Calculated properties

According to PET-OMat-S (machine-learned potential), BaSe₂S [P-42₁m] (-3% strain along [100], no Poisson relaxation) (remark: without LO-TO splitting) has a highest zone-center phonon frequency of 353 cm⁻¹.
At the DFT-r2SCAN level, BaSb₂B₂O₇ [R32] (remark: without LO-TO splitting) shows a highest zone-center phonon frequency of 1010 cm⁻¹.
At the DFT-r2SCAN level, GaAl₃P₃As [Pmm2] (remark: without LO-TO splitting) shows a highest zone-center phonon frequency of 464 cm⁻¹.
According to PET-OMat-S (machine-learned potential), the lead tin telluride Pb₄SnTe₅ [Immm] (remark: without LO-TO splitting) has a highest zone-center phonon frequency of 111 cm⁻¹.